Simulation summary

According to PET-OMAD-S (machine-learned potential), Bi2ScAlO6 (R3) has a transverse speed of sound in a polycrystal of 2.671 km/s and an elastic Debye temperature of 385.2 K.

At the optB88-vdW level, orthorhombic AgNb4Pd (Cmmm) shows a density of states within about 0.4 eV of the Fermi level of 0.693 states/eV per atom.

At the TM level, WNi6Zn (P4/mmm) (remark: doubtful: the cell isn't fully relaxed) shows a density of states within about 0.2 eV of the Fermi level of 0.284 states/eV per atom.

According to MACE-MPA-0 (machine-learned potential), tetragonal Ag2Co5 (I4/mmm) (remark: without LO-TO splitting) has a highest zone-center phonon frequency of 205 cm-1.

According to GGA-PBEsol, WCu4 (I4/mmm) has a shear modulus (Hill average) of 74.56 GPa, a Young's modulus (Hill average) of 198.4 GPa, an elastic constant C11 of 333.6 GPa, an elastic constant C12 of 120.6 GPa, an elastic constant C13 of 156.4 GPa and an elastic constant C33 of 235.4 GPa.

According to r²SCAN, NiPd5In2Sn4 (Immm) has a volume of 19.9 Å³/atom.

At the HSE06+D3 level, trigonal AsClSe (P3m1) ((0001)-plane biaxial strain: -1.5%) shows a strain normal to the (0001) plane of 1.139 %.

According to LDA, SrTaIr2Al (I-4m2) has a density of states within about 0.2 eV of the Fermi level of 0.810 states/eV per atom.

At the SevenNet-l3i5 (machine-learned potential) level, cubic Co2PbSc (Fm-3m) (remark: without LO-TO splitting) shows a highest zone-center phonon frequency of 196 cm-1.

At the r²SCAN level, orthorhombic ordered In0.8Ga0.2Sb (Imm2) ((001)-plane biaxial strain: -1.2%) (remark: without LO-TO splitting) shows a highest zone-center phonon frequency of 206 cm-1.

According to PBEsol+SOC, tetragonal AuIrTi4 (P4/mmm) has a theoretical band gap of 0.00 eV.

According to r²SCAN+rVV10, tetragonal Ni5SbTe2 (I4/mmm) (remark: without LO-TO splitting) has a highest zone-center phonon frequency of 267 cm-1.

According to LDA, monoclinic Be2MgS3 (Cc) has a theoretical smallest direct gap of 3.197 eV.

At the PET-OMAD-S (machine-learned potential) level, cubic Ba2GaO6V (Fm-3m) shows a longitudinal speed of sound in a polycrystal of 6.496 km/s, a transverse speed of sound in a polycrystal of 3.686 km/s and an elastic Debye temperature of 530.6 K.

According to r²SCAN, tetragonal BiCuOSe (P4/nmm) ((001)-plane biaxial strain: +0.75%) has a lowest optical phonon at the zone centre (negative if imaginary) of 33.52 cm⁻¹.

At the GGA-PBEsol level, orthorhombic K2PdSe2 (Cmc2_1) (at the lattice parameters of K2PdS2) shows a static dielectric constant of 8.9.

According to AM05, KNaCaSn (F-43m) has a theoretical band gap of 0.68 eV.

At the r²SCAN level, hexagonal CaLiP (P-62m) shows a mean electron effective mass of 0.40 m_e.

According to GGA-PBEsol, monoclinic Al3GaN3P (Cm) has a volume of 12.9 Å³/atom.

According to MGGAC, L12 Ir3V has a theoretical band gap of 0.00 eV.

At the HSE06 level, orthorhombic Cr5Te (Cmmm) (8 GPa) shows a density of states within about 0.2 eV of the Fermi level of 0.307 states/eV per atom.

At the r²SCAN level, rhombohedral CrHf2V3 (R-3m) shows a volume of 15.8 Å³/atom.

At the r²SCAN level, monoclinic Ti4W (C2/m) shows a volume of 16.8 Å³/atom.

At the r²SCAN level, LaSc2LuO6 (P3m1) shows a static dielectric constant of 24.3.

At the HSE06 level, rhombohedral F3Na3O3Te (R3) (6 GPa) shows a lowest optical phonon at the zone centre (negative if imaginary) of 140.6 cm⁻¹.

According to rVV10, trigonal NiPSe (P3m1) has a density of states within about 0.2 eV of the Fermi level of 0.434 states/eV per atom and a mean Fermi velocity of 5.934 10⁵ m/s.

At the HISS level, Ti8PbGe3 (Imm2) shows a density of states within about 0.4 eV of the Fermi level of 0.387 states/eV per atom.

At the N12 level, MnCo4Pd (P2/m) shows a volume of 11.6 Å³/atom.

At the Stillinger-Weber (force field) level, monoclinic CdSSe2Zn2 (Cm) shows a lowest optical phonon at the zone centre (negative if imaginary) of 93.34 cm⁻¹.

According to r²SCAN, tetragonal CuPd2Zr (I4/mmm) (at the lattice parameters of ZrPd2Au) has a mean distance to the nearest neighbour of 2.869 Å and a mean distance from the Cu site to its 12 nearest neighbours of 2.870 Å.

At the LDA level, monoclinic AuPdPt4 (P2/m) (remark: doubtful: it includes the strain energy of another functional's geometry) shows an energy of mixing from Pt2Pd and Pt2Au in the I4/mmm structure of -6.087 meV/atom.

At the PET-OMat-S (machine-learned potential) level, monoclinic AuCs2H6Sc (Cm) shows a shear modulus (Hill average) of 5.39 GPa, a Young's modulus (Hill average) of 14.10 GPa, a Poisson's ratio (Hill average) of 0.308, a longitudinal speed of sound in a polycrystal of 2.284 km/s, a transverse speed of sound in a polycrystal of 1.203 km/s and an elastic Debye temperature of 141.0 K.